Computed values

[PBE0-D3(BJ)//ωB97X-D3(BJ)] vapor-phase elimination of atomic H from CH3 to give CH2 (remark: not checked against measurements): BDE(0 K) = 4.63 eV
[HSE06-D3(BJ)//r2SCAN+rVV10] Si(100)-(2×1):F with one F per dimer atom, etch step (*Si)2(*SiF)SiF + HF(g) → (*Si)2SiF2 + *SiHF (HF breaking the Si-Si dimer bond; biaxially strained by +2%), lateral cell size: 1.23 nm² (remark: not checked against measurements): adsorption energy E_ads before reaction (negative = exothermic) = -0.22 eV, energy of reaction (infinitely separated reactants to product) = -1.50 eV
[HISS] interstitial O in a-InGaZnO4 at a reduced density of 5.24 g/cm³, at a site where it rests at charge 0 as a peroxide ion, with O bonded to Ga at 1.99 Å, In at 2.21 Å, and O bonded to Zn at 2.07 Å, In at 2.25 Å, Zn at 2.29 Å, Fermi level at the conduction band minimum, against ½O2 (remark: a learned potential made the glass; not checked against measurements, and a related check on crystals missed; one site in one model; includes a lasting rearrangement of the glass): defect formation energy, q = -2 = -2.35 eV
[r2SCAN] zirconium(IV) oxide (ZrO2) in P4_2/nmc, tetragonal structure, in shear on (011) along [100], other stresses relaxed (remark: not checked against measurements): engineering shear strain γm corresponding to the stress maximum = 3.5 %
[r2SCAN + a Boltzmann size-effect model] Ta3AlC2 MAX phase, (0001) single crystal, in-plane transport perpendicular to [11-20], fully diffuse surface scattering (p = 0) (remark: not checked against measurements; its bulk resistivity comes from a calculation that missed its lab check): line resistivity at 295 K (5 nm CD, aspect ratio 1) = 150 micro-ohm cm, line resistivity at 295 K (10 nm CD, aspect ratio 1) = 88.3 micro-ohm cm, line resistivity at 295 K (20 nm CD, aspect ratio 1) = 56.3 micro-ohm cm
[r2SCAN+rVV10] a 5-layer stack of WSe2 in AbA CaC BcB AbA BaB stacking, sites lettered from the bottom, anions in capitals (remark: not checked against measurements): theoretical bandgap energy = 1.21 eV
[LDA] wurtzite GaN alloyed with Mg and Sn at 25% and 25% of the cation sites, respectively, stress-free, Ga24Mg12Sn12N48 SQS supercell, one configuration (remark: not checked against measurements): cell parameter a = 3.277 Å, unit-cell parameter c = 5.283 Å
[r2SCAN] Ta4N5 in I4/m, Ag_i (remark: not checked against measurements): Ag defect formation energy (reference: elemental bulk Ag) = 4.45 eV